First-principles data

Calculations on ordered Zr0.5Ti0.5Te2 (P2/m, #10) (uniaxial [001] strain of -2%) with r²SCAN+D3(BJ) yield a lowest optical phonon at the zone centre (negative if imaginary) of 78.63 cm⁻¹.
With DFT-r2SCAN, we obtain for In2O8PW (Cmmm, #65) a lowest optical phonon at the zone centre (negative if imaginary) of 60.83 cm⁻¹.
Calculations on LiSrP (P4/nmm) with GAM yield a lowest optical phonon at the zone centre (negative if imaginary) of 93.01 cm⁻¹.
Calculations on Co3Cd2B2 (Cmmm) with DFT-PBEsol yield a lowest optical phonon at the zone centre (negative if imaginary) of 75.79 cm⁻¹.
Calculations on Se2Ta (R-3m, #166) with optB88-vdW yield a lowest optical phonon at the zone centre (negative if imaginary) of 142.5 cm⁻¹.
Calculations on Cu5V3 (Amm2, #38) with PET-OMat-S (machine-learned potential) yield a lowest optical phonon at the zone centre (negative if imaginary) of -40.31 cm⁻¹.
With DFT-PBEsol, we obtain for D019 WCo3 (P63/mmc) (-3% biaxial strain in the (10-10) plane) a lowest optical phonon at the zone centre (negative if imaginary) of 103.8 cm⁻¹.
Calculations on Sc2O2S (P-3m1) with N12 yield a lowest optical phonon at the zone centre (negative if imaginary) of 197.2 cm⁻¹, a mean electronic relative permittivity of 6.432, a long-wavelength refractive index (mean over directions) of 2.536 and a birefringence (extraordinary less ordinary index) of -0.021.
Calculations on Nb2GaP (R-3m) (on the lattice of Zr2GaP) with DFT-r2SCAN yield a lowest optical phonon at the zone centre (negative if imaginary) of 120.2 cm⁻¹, a resistivity from phonons at 300 K (in the basal plane) of 90.75 μΩ cm, a resistivity from phonons at 300 K (along c) of 90.16 μΩ cm, an electron-phonon coupling constant λ of 1.487 and an electrons' mean free path at 300 K of 1.562 nm.
With DFT-PBEsol, we obtain for ScTiRe4 (F-43m) (on the lattice of ScTiMn4) a lowest optical phonon at the zone centre (negative if imaginary) of 98.80 cm⁻¹.
Calculations on InN4Sc2Y (P4/mmm, #123) with MACE-MPA-0 (machine-learned potential) yield a lowest optical phonon at the zone centre (negative if imaginary) of 91.08 cm⁻¹.
With DFT-r2SCAN, we obtain for GdNSn (P4/nmm, #129) (at p = 1 GPa) a lowest optical phonon at the zone centre (negative if imaginary) of 31.76 cm⁻¹.
With PET-OMAD-S (machine-learned potential), we obtain for As2Ga5P2Sb (Imm2, #44) a lowest optical phonon at the zone centre (negative if imaginary) of 54.25 cm⁻¹, a mean lattice thermal conductivity at 300 K of 15.89 W/(m K) and a mean lattice thermal conductivity at 300 K with a single isotope of each element of 16.16 W/(m K).
Calculations on CuHfMo (P4/nmm, #129) with DFT-HSE06 yield a lowest optical phonon at the zone centre (negative if imaginary) of 73.42 cm⁻¹.
With DFT-r2SCAN, we obtain for Cd4SnTe5 (Immm, #71) a lowest optical phonon at the zone centre (negative if imaginary) of 38.26 cm⁻¹.
With PET-OMat-S (machine-learned potential), we obtain for AuNiP (P4/nmm, #129) a lowest optical phonon at the zone centre (negative if imaginary) of -41.80 cm⁻¹.
Calculations on As2AuCs4Cu (C2/m, #12) (at p = 6 GPa) with DFT-PBEsol yield a lowest optical phonon at the zone centre (negative if imaginary) of 57.59 cm⁻¹.
Calculations on Ba3SnS4 (Pmm2) (at 6 GPa) with DFT-r2SCAN yield a lowest optical phonon at the zone centre (negative if imaginary) of 36.28 cm⁻¹, a mean electronic relative permittivity of 6.678 and a long-wavelength refractive index (mean over directions) of 2.584.
With DFT-PBEsol, we obtain for BaZrN2O8 (P-3m1) a lowest optical phonon at the zone centre (negative if imaginary) of -143.1 cm⁻¹, a mean electronic relative permittivity of 3.590, a long-wavelength refractive index (mean over directions) of 1.895 and a birefringence (extraordinary less ordinary index) of -0.047.
With DFT (LDA), we obtain for CO2 (P42/mnm, #136) (at p = 4 GPa) a lowest optical phonon at the zone centre (negative if imaginary) of 162.4 cm⁻¹.
Calculations on chalcopyrite As2CdSi (-1% (100) biaxial strain) with DFT-PBEsol yield a lowest optical phonon at the zone centre (negative if imaginary) of 43.04 cm⁻¹.
With DFT-HSE06, we obtain for CaCdSi (P63/mmc) a lowest optical phonon at the zone centre (negative if imaginary) of -74.75 cm⁻¹.
Calculations on AgGe2LiSr (I-4m2, #119) (lattice parameters set to SrAgCuGe2 values) with DFT-PBEsol yield a lowest optical phonon at the zone centre (negative if imaginary) of 78.39 cm⁻¹.
With DFT-HSE06, we obtain for N4TiY3 (Pm, #6) a lowest optical phonon at the zone centre (negative if imaginary) of 95.97 cm⁻¹.